Simulation summary

When the Zn–Sn complex (Zn_Ga–Sn_In) in monoclinic InGaZnO₄ (P2/m) (Ga and Zn ordered in rows, charge +1, spin 1/2, on the In site with 6 O at a mean 2.19 Å, about Cs symmetry) is calculated with DD-PBE0 on HSE06 geometries, the net unpaired spin on all gallium atoms combined is -0.01 electrons, the net unpaired spin on all indium atoms combined is 0.00 electrons, the net unpaired spin on all oxygen atoms combined is 1.00 electrons, the net unpaired spin on all tin atoms combined is 0.00 electrons and the net unpaired spin on all zinc atoms combined is 0.01 electrons.
When the vacancy–O complex (v_Ga–O_N) in wurtzite GaN (P6₃mc) (charge 0, spin 1, about Cs symmetry) is calculated with DD-PBE0 on HSE06 geometries (remark: the ground state is unsure), the net unpaired spin on all gallium atoms combined is -0.02 electrons, the net unpaired spin on all nitrogen atoms combined is 2.02 electrons and the net unpaired spin on all oxygen atoms combined is 0.00 electrons.